Calculations on In2Al4N5P (space group #156) with PBEsol yield a N(E) within ~0.4 eV of EF of 0.045 states/eV per atom.

With rev-vdW-DF2, we obtain for MnTe (space group Cmcm) (+1.2% uniaxial strain along [010]) a N(E) within ~0.4 eV of EF of 0.734 states/eV per atom and a maximum atom-resolved spin moment of 3.435 μB. When unstrained MnTe (NiAs type, P63/mmc) is measured, the ordered moment is 5 μB (for Mn).

Calculations on HfWSe5 (space group #31) (at 2.5 GPa) with PBEsol yield a N(E) within ~0.4 eV of EF of 0.466 states/eV per atom.

Calculations on Hf3MoS8 (space group #164) with rVV10 yield a N(E) within ~0.4 eV of EF of 0.258 states/eV per atom, an isotropic shear modulus μ (Hill approximation) of 27.49 GPa, a modulus of elasticity (Hill average) of 67.71 GPa, a C11 of 140.3 GPa, a C12 of 28.75 GPa and a C13 of 12.26 GPa.

With r2SCAN, we obtain for TaSi7C8 (space group #156) a N(E) within ~0.4 eV of EF of 0.104 states/eV per atom.

Calculations on Ti5Sn3 (space group #193) with PBEsol yield a N(E) within ~0.4 eV of EF of 0.902 states/eV per atom.

Calculations on Ru3IrO8 (space group #12) (+1.5% biaxial strain in the (001) plane, other dimensions held) with BLYP yield a N(E) within ~0.4 eV of EF of 0.620 states/eV per atom, an E_strained − E_unstrained of 8.659 meV per atom and an average in-plane normal stress (+ tensile, − compressive) of 8.024 GPa.

Calculations on AuHg3O2 (space group #51) with r2SCAN+rVV10 yield a N(E) within ~0.4 eV of EF of 0.326 states/eV per atom.

Calculations on SnGe3HfSiAs8 (space group #6) with PBE yield a N(E) within ~0.4 eV of EF of 0.334 states/eV per atom.

With BLYP, we obtain for Mo4CP2 (space group #189) (on the lattice of V4CP2) a N(E) within ~0.4 eV of EF of 0.593 states/eV per atom.

Calculations on ZrTiV4Si12 (space group #3) with vdW-DF-cx yield a N(E) within ~0.4 eV of EF of 0.368 states/eV per atom.

Calculations on MnFe2Ni9 (space group #65) (+1.6% biaxial strain in the (001) plane) with BLYP yield a N(E) within ~0.4 eV of EF of 0.770 states/eV per atom, a near-EF spin polarization of -41.02 % and a maximum atom-resolved spin moment of 3.162 μB.

Calculations on Ni4B3 (space group C2/c) (-2% biaxial strain in the (001) plane) with PBEsol yield a N(E) within ~0.4 eV of EF of 0.389 states/eV per atom.

With rSCAN, we obtain for Ge3Ti5C5Sn3 (space group P3m1) a N(E) within ~0.4 eV of EF of 0.472 states/eV per atom.

Calculations on Pd3P (space group #62) (+1.6% uniaxial strain along [010], other dimensions held) with PBEsol yield a N(E) within ~0.4 eV of EF of 0.388 states/eV per atom, an E_strained − E_unstrained of 2.675 meV per atom and a tension-positive uniaxial stress of 3.754 GPa.

With PBEsol, we obtain for WNb2Mo3Co7 (space group #160) (+1.5% biaxial strain in the (11-20) plane, other dimensions held) a N(E) within ~0.4 eV of EF of 1.219 states/eV per atom, a near-EF spin polarization of -7.31 %, a maximum atom-resolved spin moment of 1.111 μB, an E_strained − E_unstrained of 11.22 meV per atom and an average in-plane normal stress (+ tensile, − compressive) of 9.123 GPa.